We ran r²SCAN on tetragonal Mn2CoZn (P42/mnm) and found that its net spin moment is 0.00 μ_B/atom.

When Tl4O(CO3) (P21/m) is calculated with r²SCAN, the ΔH_f is -1.01 eV/atom.

We ran r²SCAN on orthorhombic YCrMoN4 (Pnma) and found that its site magnetic moment (max.) is 2.43 μB, its μ_0M is 0.00 T and its energy of the lowest non-ferromagnetic order relative to the ferromagnetic state is -10 meV per magnetic atom.

When Zr2RuO6 (Pc) is calculated with r²SCAN, the net spin moment is 0.01 μ_B/atom.